According to r2SCAN, Sc3MgZn [Cmcm] has an average QTAIM atomic volume of Sc of 16.7 Å^3, an average QTAIM atomic volume of Mg of 19.1 Å^3 and an average QTAIM atomic volume of Zn of 35.8 Å^3.

At the r2SCAN+rVV10 level, monoclinic Li2YNpTe4 [P2/m, #10] shows an average QTAIM atomic volume of Li of 4.3 Å^3, an average QTAIM atomic volume of Y of 16.4 Å^3, an average QTAIM atomic volume of Np of 23.3 Å^3 and an average QTAIM atomic volume of Te of 46.3 Å^3.

At the r2SCAN level, Mn2Fe [P-62m] shows an average QTAIM atomic volume of Mn of 13.5 Å^3 and an average QTAIM atomic volume of Fe of 14.8 Å^3.

According to r2SCAN, monoclinic Ag2Al [P21/m, #11] has an average QTAIM atomic volume of Ag of 18.7 Å^3 and an average QTAIM atomic volume of Al of 12.2 Å^3.